At the HSE06+D3(BJ) level, monoclinic GaAlSe3 in C2/m, monoclinic (remark: doubtful: it includes the strain energy of another functional's geometry) shows a ΔEf of -0.7 eV/atom.
At the N12 level, tetragonal Sr2MgS2I2 in I4/mmm, tetragonal shows a B0 of 36 GPa.
At the HSE level, Y2AuP2O in C2/m shows a N(E) within ~0.4 eV of EF of 0.047 states/eV per atom.
According to r²SCAN+rVV10, a phosphorus atom occupying a sulfur lattice site (P_S) (next to 1 Hf) in orthorhombic Ba2HfOS3 in Immm, orthorhombic (1 out of 15) has a net spin magnetization integrated over the cell of 1 Bohr magnetons and a maximum site-projected spin moment of 0.550 Bohr magnetons.